Computed values

Task: estimate the r2SCAN+rVV10 result for Si0.5Ge0.5(100)-(2×1), with one Cl on each dimer atom (remark: one random arrangement of the alloy; a thin slab's edges, which may be those of its other face).
Answer: E_VBM − E_vac -6.26 eV and CBM energy relative to vacuum -5.00 eV

Task: estimate the rev-vdW-DF2 result for free-standing monolayer 2H-MoSe2 (remark: such values missed their lab check).
Answer: E_VBM vs. vacuum -5.53 eV

Q: What does r2SCAN+rVV10 give for bare GaP(110) (remark: a thin slab's edges, which may be those of its other face)?
A: The E_VBM − E_vac is -5.57 eV and the CBM energy relative to vacuum is -4.36 eV.

Task: estimate the r2SCAN+rVV10+SOC result for free-standing monolayer phosphorene (remark: such values missed their lab check).
Answer: E_VBM vs. vacuum -5.20 eV

Task: estimate the HSE06//r2SCAN+rVV10 result for amorphous HfO2 with 6.7 OH per nm² (remark: one small patch, and a learned potential made the glass; a thin slab's edges, which may be those of its other face).
Answer: E_VBM − E_vac -6.38 eV

Task: estimate the HSE06//r2SCAN+rVV10 result for Si(100)-(2×1), with one OH and one H on each dimer, and every OH on the same side of the row (remark: a thin slab's edges, which may be those of its other face).
Answer: E_VBM − E_vac -5.16 eV and CBM energy relative to vacuum -3.42 eV

Q: What does r2SCAN+rVV10 give for 4H-SiC(000-1), with one H on each top C atom (remark: a thin slab's edges, which may be those of its other face)?
A: The E_VBM − E_vac is -4.08 eV.

Q: What does HSE06//r2SCAN+rVV10 give for GaN(0001), with OH on three in four of the top Ga atoms and H2O on the rest (remark: the slab has an unscreened polarization field; the surface is metastable, as it has a lower form; a thin slab's edges, which may be those of its other face)?
A: The E_VBM − E_vac is -7.14 eV and the CBM energy relative to vacuum is -3.72 eV.

Task: estimate the r2SCAN+rVV10 result for free-standing monolayer PdS2 (pentagonal) (remark: such values missed their lab check).
Answer: E_VBM vs. vacuum -5.75 eV

Task: estimate the r2SCAN+rVV10 result for monolayer h-BN (remark: a thin slab's edges, which may be those of its other face).
Answer: valence band maximum relative to the vacuum level -6.04 eV and conduction band minimum relative to the vacuum level -0.84 eV

Task: estimate the dielectric-dependent range-separated hybrid r2SCAN result for free-standing monolayer GaSe (remark: such values missed their lab check).
Answer: E_VBM vs. vacuum -6.79 eV